r²SCAN gives Zr4InSi (space group P4/mcc) a formation enthalpy of -0.53 eV atom⁻¹.
r²SCAN gives orthorhombic Ca<sub>3</sub>Ge (space group Cmcm) a formation enthalpy of -0.46 eV atom⁻¹.
r2SCAN+rVV10 gives hexagonal La<sub>6</sub>FeBi<sub>2</sub> (space group P-62m) a formation enthalpy of -0.53 eV atom⁻¹.
r²SCAN gives BaPt4Ge12 (space group Im-3) a formation enthalpy of -0.37 eV atom⁻¹.
r²SCAN gives trigonal InGeTaO<sub>6</sub> (space group P-31c) a formation enthalpy of -2.29 eV atom⁻¹.
r²SCAN gives monoclinic W<sub>4</sub>Al<sub>17</sub> (space group C2/c) a formation enthalpy of -0.18 eV atom⁻¹.
r2SCAN+U predicts that monoclinic KUCl<sub>6</sub> (space group C2) has a formation enthalpy of -1.99 eV atom⁻¹.
r²SCAN predicts that monoclinic Au<sub>6</sub>Sn<sub>2</sub>Bi (space group C2/c) has a formation enthalpy of 0.00 eV atom⁻¹.